barium zinc tantalate [P6$_{3}$/mmc, No. 194]
functional: r2SCANh
calculated band-gap energy: 4.89 eV

molybdenum trifluoride [Cmmm, No. 65]
functional: DFT-HSE06
calculated band-gap energy: 3.91 eV

As4OS3·H2O [P1]
functional: r2SCAN+rVV10
calculated band-gap energy: 1.66 eV

tantalum oxynitride [P2$_{1}$/m, No. 11]
functional: DFT-r2SCAN
calculated band-gap energy: 2.29 eV
experiment: TaON (phase not stated): band gap 2.4 eV (n-type)

Ca4MgCdSb4 [Cm]
functional: DFT-HSE06
calculated band-gap energy: 0.87 eV

Pb(OH)I [Pnma]
functional: DFT-PBE
calculated band-gap energy: 2.75 eV

KGdAg$_{4}$ [F$\bar{4}$3m, No. 216]
functional: DFT-r2SCAN
calculated band-gap energy: 0.00 eV

bismuth scandate [R3c, No. 161]
functional: DFT-HSE06
calculated band-gap energy: 4.22 eV

scandium oxychloride [P4/nmm, No. 129]
functional: DFT-HSE06
calculated band-gap energy: 5.62 eV

CaCd2As2 [P-3m1]
functional: DFT-HSE06
calculated band-gap energy: 0.96 eV

RbPbCl3 [Pnma]
functional: DFT-HSE06
calculated band-gap energy: 3.41 eV

GeC4F4 [P21212]
functional: DFT-HSE06
calculated band-gap energy: 0.00 eV